DFT results

- C1 Ga2 V6 in I4/mmm, No. 139, ε_biax = +0.75% in the (100) plane: r2SCAN (remark: doubtful: the cells may differ in a second way, such as a distortion that only some of them made, so their differences needn't come from the stated change) average DOS within approximately ±0.2 eV of the Fermi level 0.697 states/eV per atom, strain energy -1.695 meV atom⁻¹, mean in-plane stress (negative in compression) -0.711 GPa
- Mg5 Y1 in P4/mmm, No. 123: PBEsol average DOS within approximately ±0.2 eV of the Fermi level 0.566 states/eV per atom
- Cu1 Er2 O4 in I4/mmm, No. 139: PBEsol+SOC average DOS within approximately ±0.2 eV of the Fermi level 0.876 states/eV per atom, maximum spin magnetic moment on a single atom 2.721 Bohr magnetons, largest orbital moment magnitude on any atom 3.317 Bohr magnetons
- monoclinic Pt3Si, ε_biax = +1.5% in the (001) plane: HSE06 average DOS within approximately ±0.2 eV of the Fermi level 0.144 states/eV per atom
- Al5 Cu2 Ir2 Ni1 in Cm, No. 8, ε_biax = +1.5% in the (010) plane: PBEsol average DOS within approximately ±0.2 eV of the Fermi level 0.412 states/eV per atom, strain energy 5.459 meV atom⁻¹, mean in-plane stress (negative in compression) 3.996 GPa
- PtNi2Te3Se3 in R3, on the lattice of PtPd2Te3Se3: TM average DOS within approximately ±0.2 eV of the Fermi level 0.442 states/eV per atom
- hcp Cu in P63/mmc, No. 194: BLYP average DOS within approximately ±0.2 eV of the Fermi level 0.331 states/eV per atom, average Fermi velocity 10.30 10⁵ m/s
- hexagonal close-packed Al, +1.6% strain along the [0001] axis, no transverse cell relaxation: HSE06 average DOS within approximately ±0.2 eV of the Fermi level 0.370 states/eV per atom, average Fermi velocity 16.96 10⁵ m/s